First-principles data

Eu$_2$AlSbO$_7$ [Imma, no. 74] was studied in r²SCAN, where its Al-site V$_{zz}$ equals -1.40 ×10²¹ V/m², its Al-site field-gradient asymmetry parameter equals 0.54, its Al quadrupolar coupling magnitude equals 4.95 MHz, its highest pure quadrupole resonance frequency of aluminum equals 1.41 MHz, its Sb-site V$_{zz}$ equals 12.5 ×10²¹ V/m² and its Sb-site field-gradient asymmetry parameter equals 0.21.

Ag7SbTe6 [R3] was studied in r²SCAN+rVV10, where its Sb-site V$_{zz}$ equals 0.89 ×10²¹ V/m², its Sb-site field-gradient asymmetry parameter equals 0.00, its Sb quadrupolar coupling magnitude equals 11.7 MHz and its highest pure quadrupole resonance frequency of antimony equals 3.51 MHz.

Sr$_2$CaNpO$_6$ [P2$_1$/c, no. 14] was studied in r²SCAN+U, where its Sr-site V$_{zz}$ equals -5.09 ×10²¹ V/m², its Sr-site field-gradient asymmetry parameter equals 0.34, its Sr quadrupolar coupling magnitude equals 37.6 MHz, its highest pure quadrupole resonance frequency of strontium equals 6.20 MHz, its Ca-site V$_{zz}$ equals 0.67 ×10²¹ V/m² and its Ca-site field-gradient asymmetry parameter equals 0.95.

Within r²SCAN, Fe$_5$RuAl$_6$ [P2/m, no. 10] is found to have a Ru-site V$_{zz}$ of -1.50 ×10²¹ V/m², a Ru-site field-gradient asymmetry parameter of 0.47, a Ru quadrupolar coupling magnitude of 16.7 MHz and a highest pure quadrupole resonance frequency of ruthenium of 4.81 MHz.